Simulation summary

[HSE06 + SOC] BaSnS3 (Pnma), holes: S at carrier concentration 1e+18 cm⁻³ and T = 600 K = 681 uV/K, S at carrier concentration 1e+19 cm⁻³ and T = 600 K = 482 uV/K, S at carrier concentration 1e+20 cm⁻³ and T = 600 K = 285 uV/K, S at carrier concentration 1e+21 cm⁻³ and T = 600 K = 97 uV/K
[HSE06 + SOC] HP2-silicon disulfide (P21/c), electron transport: S at carrier concentration 1e+18 cm⁻³ and T = 600 K = -610 uV/K, S at carrier concentration 1e+19 cm⁻³ and T = 600 K = -412 uV/K, S at carrier concentration 1e+20 cm⁻³ and T = 600 K = -217 uV/K, S at carrier concentration 1e+21 cm⁻³ and T = 600 K = -56 uV/K
[r2SCAN + SOC] aluminum vanadate (C2221), electron transport: S at carrier concentration 1e+18 cm⁻³ and T = 600 K = -818 uV/K, S at carrier concentration 1e+19 cm⁻³ and T = 600 K = -619 uV/K, S at carrier concentration 1e+20 cm⁻³ and T = 600 K = -421 uV/K, S at carrier concentration 1e+21 cm⁻³ and T = 600 K = -224 uV/K
[HSE06 + SOC] TaAlCa2O6 (P21/c), p-type carriers: S at carrier concentration 1e+18 cm⁻³ and T = 600 K = 859 uV/K, S at carrier concentration 1e+19 cm⁻³ and T = 600 K = 660 uV/K, S at carrier concentration 1e+20 cm⁻³ and T = 600 K = 462 uV/K, S at carrier concentration 1e+21 cm⁻³ and T = 600 K = 267 uV/K